Task: estimate the CCSD(T)//ωB97X-D3(BJ) result for the gas-phase dissociative ionization e⁻ + IrMeCl2 → IrMeCl⁺ + Cl + 2 e⁻ (remark: not checked against measurements).
Answer: thermochemical threshold energy at 0 K 12.29 eV

Q: What does DD-r2SCAN give for an Os-for-Hf substitution (OsHf) in baddeleyite-type HfO2 (total spin moment of 3 μB in the +1 charge state and 2 μB in the 0 charge state)?
A: The mass-weighted displacement ΔQ between the charge states (+1/0) is 1.61 amu^½ Å and the largest displacement of an atom between the charge states (+1/0) is 0.13 Å.

Task: estimate the scalar-relativistic LDA result for a neutral Ga atom interacting with a neutral Br atom in vacuum (head-on approach along the lowest potential curve found, at the stated c.m. energy) (remark: not checked against measurements).
Answer: distance of closest approach (at 1 eV) 1.677 Å, distance of closest approach (at 3 eV) 1.619 Å, distance of closest approach (at 10 eV) 1.482 Å, distance of closest approach (at 30 eV) 1.286 Å, distance of closest approach (at 100 eV) 1.027 Å and distance of closest approach (at 300 eV) 0.807 Å

Task: estimate the r2SCAN+rVV10 result for AlHMe2 adsorbed on α-cristobalite SiO2(101) with 2.4 OSiMe3 and 2.4 OH per nm² (intact molecule, surface coverage 0.61 nm^-2) (remark: distant slab atoms move, so it may depend on the cell's size; one of several forms of this termination).
Answer: net Bader charge on the adsorbate 0.06 e and vacuum level shift on adsorption 0.27 eV

Task: estimate the HSE06+rVV10 on r2SCAN+rVV10 geometries result for one Ag atom on a suspended 1H-MoS2 monolayer having a single upper-face S vacancy, with 6% biaxial tensile strain (at its adsorption site for approach from above, sheet supercell of 80 atoms).
Answer: highest filled level relative to the vacuum (on the atom's side) -5.94 eV and lowest empty level relative to the vacuum (on the atom's side) -5.13 eV

Q: What does r2SCAN+rVV10 give for H2O2 adsorbed on bare Si(100), with buckled dimers (p(2×2)) (coverage 0.85 per nm², intact) (remark: at best metastable, as a reacted form is lower in r2SCAN+rVV10)?
A: The net Bader charge on the adsorbate is -0.16 e and the vacuum level shift on adsorption is -0.15 eV.

Task: estimate the DFT (r2SCAN) result for an O atom (bonded to 1 In, 2 Ga and 1 Zn; 2.45 Å from the defect) at an O vacancy holding one H (charge +1; as H on metal; the missing O was bonded to 3 Ga and 1 Zn; nearest metals Ga at 1.8 Å, Ga at 2.2 Å, Ga at 2.3 Å, Zn at 2.3 Å and Ga at 2.9 Å) in amorphous 1:3:2 indium-gallium-zinc oxide (remark: not checked against measurements; a learned potential made the glass; without the cell's charged background, about 0.2 eV higher per unit of positive charge; with the core hole its sign may differ).
Answer: initial-state O 1s binding-energy shift (relative to its element's mean in the defect-free film) 0.91 eV and initial-state O 1s binding-energy shift (relative to the same atom without the defect) 0.28 eV

Q: What does hybrid DFT (HSE06) give for the Nb_W defect in freestanding single-layer 2H-WSe2 at +2% biaxial strain?
A: The most stable charge with Fermi level in mid gap is -1 e, the highest stable charge is 0.00 e and the lowest stable charge is -1 e.

Q: What does rev-vdW-DF2 give for the dissociation of adsorbed AlF2I into adsorbed AlFI and F on the Al/Co-terminated CoAl(110) surface (remark: this method puts whole depositions too far uphill; a pose with a barely broken bond is lower; a bond is so stretched that an adsorbate may be little more than its pieces)?
A: The reaction energy (each species adsorbed separately) is -0.37 eV.

Q: What does HSE06+D3(BJ)//r2SCAN+rVV10 give for W_6/ML-MoTe2 (ML = monolayer) (unreacted on the surface) (remark: the same calculation in r2SCAN+rVV10 missed its lab check; rests on an intact structure that is metastable against reacting with the surface; the program warned about an electronic state)?
A: The energy of the heaped or upright form less the flat-lying form is -2.43 eV.

Task: estimate the r2SCAN+rVV10 result for a free-standing (-111) slab of monoclinic (P21/c) ZrO2 with 5 cation layers (in-plane lattice constants optimized, areas taken before relaxation, unpassivated) (remark: not checked against measurements).
Answer: mean bond length of O bound to 2 cations (at the surface) 1.97 Å, mean Bader charge of O bound to 2 cations (at the surface) -1.20 e, mean bond length of O bound to 3 cations (at the surface) 2.14 Å, mean Bader charge of O bound to 3 cations (at the surface) -1.33 e, mean bond length of O bound to 4 cations (at the surface) 2.19 Å and mean Bader charge of O bound to 4 cations (at the surface) -1.36 e

Q: What does RPBE//rev-vdW-DF2 give for Rh(C2H4)2 on Rh(111) (remark: the same calculation in rev-vdW-DF2 missed its lab check)?
A: The formation energy (against Rh(s), CH4(g) and H2(g)) is 4.81 eV.

Task: estimate the DD-PBE0 result for interstitial N2 in a-InGaZnO4 (EF = E_CBM, with respect to N2(g)) (remark: a learned potential made the glass; not checked against measurements; without dispersion).
Answer: standard deviation over sites beside voids of the formation energy (charge 0) 0.52 eV

Task: estimate the r2SCAN with HSE06 band edges result for a W-for-Ge substitution (WGe) in zinc blende GeSi (remark: spin-orbit coupling matters here, and is left out; less sure for a partly filled d or f shell).
Answer: transition level above valence band (0/-1) 0.78 eV and transition level below conduction band (0/-1) 0.31 eV

Q: What does r2SCAN+rVV10 give for polar orthorhombic (Pca21) HfO2 with Ce on 12.5% of the cation sites, with the dopants clustered on neighbouring sites (stress-free, Hf28Ce4O64 cell, uniform polarization reversal with the polar and spacer layers swapping roles) (remark: this method missed its lab check; another path to the same state is lower; real films switch at far lower fields)?
A: The intrinsic coercive field from the path's steepest slope (forward) is 14.1 MV/cm and the intrinsic coercive field from the path's steepest slope (backward) is 12.9 MV/cm.

Task: estimate the RPBE//rev-vdW-DF2 result for the reaction Si(CH3)(CHCH2)* → SiCHCH2* + CH3* on Cu(111).
Answer: activation barrier from the adsorbed reactant 1.07 eV

Q: What does DFT (r2SCAN) give for an In atom (bonded to 5 O; 3.97 Å from the defect) at an O vacancy (charge +2; the missing O was bonded to 3 In and 1 Ga; nearest metals Ga at 2.1 Å, In at 2.2 Å, In at 2.6 Å, In at 2.6 Å and Ga at 3.3 Å) in amorphous In-Ga oxide (In:Ga = 2:1) (remark: not checked against measurements; a learned potential made the glass; without the cell's charged background, about 0.2 eV higher per unit of positive charge; with the core hole its sign may differ)?
A: The initial-state In 1s binding-energy shift (relative to its element's mean in the defect-free film) is 0.23 eV and the initial-state In 1s binding-energy shift (relative to the same atom without the defect) is -0.05 eV.

Q: What does DFT (r2SCAN) give for an added gallium atom in amorphous silicon oxycarbide with 9% C and no H (for q = +3, averaged over cells with only the lowest-energy site of each counted) (remark: this method missed its lab check; the glass is a bond-switching model)?
A: The distance from Ga to its nearest atom is 1.92 Å.

Task: estimate the ωB97M-V//ωB97X-D3(BJ) result for gaseous GeMe3(OCH2CF3) (name: trimethyl(2,2,2-trifluoroethoxy)germane) (remark: the ion is at best metastable).
Answer: share of the extra electron's orbital in the relaxed anion that lies outside the free atoms' occupied shells 6 % and root-mean-square radius of the extra electron's orbital in the relaxed anion 2.1 Å

Q: What does B2GP-PLYP-D3(BJ)//ωB97X-D3(BJ) give for the gas-phase dissociative electron attachment e⁻ + SiCl(NH2)3 → SiCl(NH2)2⁻ + NH2 (remark: not checked against measurements)?
A: The thermochemical threshold energy at 0 K is 3.23 eV.

Q: What does DFT (r2SCAN) give for an O atom (bonded to 4 In; 2.96 Å from the defect) at an O vacancy holding one H (charge -1; as H on metal; the missing O was bonded to 4 In; nearest metals In at 2.2 Å, In at 2.2 Å, In at 2.2 Å, In at 2.3 Å and In at 3.6 Å) in amorphous In-Ga-Zn oxide (In:Ga:Zn = 10:1:1) (remark: such values missed their lab check; a learned potential made the glass; it may ionize in a larger cell; metals trap two of the electrons, and in HSE06 such forms are almost never as stable as charge +1)?
A: The quadrupole coupling C_Q of ¹⁷O is 2.13 MHz and the field-gradient asymmetry η is 0.54.

Q: What does r2SCAN-D4/SMD//B3LYP-D4 give for the aqueous Si(OH)3-OSi(OH)3 + OH⁻ reaction (Si–O cleavage, SiO2 cluster model) (no further explicit waters, etchant at 1 mol/L, associative path) (remark: this method missed its lab check; with so few waters the separated reactants lie too high, so the etchant seems too reactive)?
A: The Gibbs energy of the reactant complex relative to the separated reactants (25 °C) is -75.9 kJ/mol, the Gibbs energy of the first transition state relative to the separated reactants (Si-O forms and H transfer, 25 °C) is -38.3 kJ/mol, the Gibbs energy of the intermediate relative to the separated reactants (adduct, 25 °C) is -56.7 kJ/mol, the Gibbs energy of the second transition state relative to the separated reactants (Si-O breaks, 25 °C) is -35.5 kJ/mol and the Gibbs energy of the product complex relative to the separated reactants (25 °C) is -65.7 kJ/mol.

Task: estimate the ωB97M-V//ωB97X-D3(BJ) result for the gas-phase dissociation SiH3(CH2tBu) → SiH2(CH2tBu) + H (remark: not checked against measurements).
Answer: bond dissociation energy at 0 K 3.94 eV

Task: estimate the ωB97X-D3(BJ) result for gaseous RuO4⁻ (doublet, anion of: ruthenium tetroxide).
Answer: Hirshfeld charge on the Ru atom 0.82 e, Hirshfeld charge on each O atom -0.46 e, Hirshfeld spin population on the Ru atom 0.53 and Hirshfeld spin population on each O atom 0.12

Task: estimate the HISS result for an N3≡Al• dangling bond near the Si3N4/polar Al0.25Ga0.75N interfaces (depth 0.7 Å in Al0.25Ga0.75N from interface 1 between metal-polar (0001) Al0.25Ga0.75N and Si3N4) (remark: one site in one model; the same calculation in HSE06 failed its lab check on Si and SiC).
Answer: transition level above valence band of Al0.25Ga0.75N (+1/0) 3.70 eV

Task: estimate the DFT (r2SCAN) result for S occupying Al sites at the coincidence-lattice interface of RuAl(110) against Ti-terminated TiN(111) (1 solute per 1.64 nm², 13:21 surface unit cell match, twist angle 11.3°, TiN strain 1.7% and -1.2%) (remark: this method missed its lab check; an idealized interface, with no sites tried inside the TiN; the conductor would break within itself first).
Answer: Rice-Wang change in the work of separation per solute atom (negative if embrittling) (solute on the TiN fracture surface) -0.86 eV and change in the work of separation per area (solute on the TiN fracture surface) -0.08 J/m²

Task: estimate the r2SCAN-D4//PBE0-D3(BJ) result for the gas-phase reaction InMe2Et → InHMe2 + C2H4 (remark: not checked against measurements).
Answer: reaction enthalpy at 298 K 102.7 kJ/mol

Task: estimate the ωB97M-V//ωB97X-D3(BJ) result for the gas-phase dissociative ionization e⁻ + Ir(thd)(CO) → Ir(CO) + thd⁺ (rearranged) + 2 e⁻ (thd: 2,2,6,6-tetramethyl-3,5-heptanedionato) (remark: not checked against measurements).
Answer: thermochemical threshold energy at 0 K 9.67 eV

Q: What does DFT-PBEsol give for Al-substituted polar orthorhombic ZrO2 with Al on 6.25% of cation sites and 1.56% of the O sites vacant to compensate it (single-domain (001) epitaxial film at +2% in-plane biaxial strain, single Zr30Al2O63 SQS, 1 ∥ long axis, 3 ∥ polarization defined relative to the fluorite phase) (remark: not checked against measurements)?
A: The piezoelectric constant d33,f of a clamped film (along its normal) is -4.85 pm/V.

Task: estimate the r2SCAN with HSE06 band edges result for a B-for-Si substitution (BSi) in B20 RuSi (atoms exchanged with reservoirs of the pure elements) (remark: an unsure finite-size correction; not checked against measurements).
Answer: formation energy with Fermi level in mid gap 1.80 eV and most stable charge with Fermi level in mid gap -1 e

Q: What does r2SCAN-D4//PBE0-D3(BJ) give for the gas-phase reaction AlCl3(NHMe2) → AlCl3 + HNMe2 (remark: this method missed its lab check)?
A: The bond dissociation enthalpy at 298 K is 180.1 kJ/mol.

Task: estimate the harmonic transition-state theory on r2SCAN+rVV10//rev-vdW-DF2 result for Al(C2H5)2Cl* → Al(C2H5)Cl* + C2H5* on Al-terminated RuAl(100) (remark: the same calculation in rev-vdW-DF2 missed its lab check on barriers; the saddle has no imaginary mode on a rigid slab).
Answer: log10 of the forward rate constant in s⁻¹ (200 °C) 2.3, log10 of the forward rate constant in s⁻¹ (300 °C) 4.2, log10 of the forward rate constant in s⁻¹ (400 °C) 5.5, log10 of the backward rate constant in s⁻¹ (300 °C, per site at unit coverages) 8.2 and log10 of the reaction probability per collision from the gas (300 °C) 0.0